Computed values

compound & symmetry & system & theory & remark & result \\
\hline
GaN(0001), with three F for every four top Ga atoms & - & reaction Ga* + F* + CH4(g) → Ga(CH3)* + HF(g) at a top Ga atom (originally bonded to 3 N and 3 F), 1.40 nm² cell & rev-vdW-DF2//r2SCAN+rVV10 & not checked against measurements; the polar slab has an unscreened field & reaction energy for uptake of the ligand 0.89 eV \\
α-quartz silicon(IV) oxide & P3_221 & interstitial Cu, charge +2, spin 1/2, about C1 symmetry, nucleus: Cu with 4 O at 1.89 to 2.26 Å, part of the defect and with the most spin & DD-PBE0 on HSE06 geometries & not checked against measurements & e²Qq/h for ⁶³Cu -93.3 MHz \\